First-principles data

- shorted MFM stack of RuAl(110)/o-Hf0.5Zr0.5O2(001) (Pca21)/RuAl(110), 8 cation planes thick, ordered alloy, CsCl-type RuAl strained to fit the film, abrupt single-domain model, polarization counted from cubic fluorite, with 1/2 O added and 1/2 H added for each outermost cation at its top interface, polarized toward the top interface: r2SCAN+rVV10 (remark: not checked against measurements; includes any change in the interface's reconstruction) interface hydroxylation energy per OH relative to the stoichiometric interface, from O2 and H2 at 0 K, uncorrected -4.54 eV per OH added
- shorted Hf0.5Zr0.5O2-based FeCAP (Pca21 phase, (111) orientation) with Ir(111) electrodes, 6 cation planes thick, ordered alloy, fcc Ir strained to fit the film, abrupt single-domain model, polarization counted from cubic fluorite, with 1/2 O added and 1/2 H added for each outermost cation at its top interface, polarized toward the top interface: r2SCAN+rVV10 (remark: not checked against measurements; includes any change in the interface's reconstruction) interface hydroxylation energy per OH relative to the stoichiometric interface, from O2 and H2 at 0 K, uncorrected -2.82 eV per OH added
- a shorted capacitor of polar (Pca21) ZrO2 (001) between Ti-ended TiN(111) electrodes, 8 cation planes thick, rock-salt TiN strained to fit the film, abrupt single-domain model, polarization counted from cubic fluorite, with 1/2 O added and 1/2 H added for each outermost cation at its top interface, polarized toward the top interface: spin-polarized r2SCAN+rVV10 on geometries relaxed without spin (remark: not checked against measurements; includes any change in the interface's reconstruction) interface hydroxylation energy per OH relative to the stoichiometric interface, from O2 and H2 at 0 K, uncorrected -6.43 eV per OH added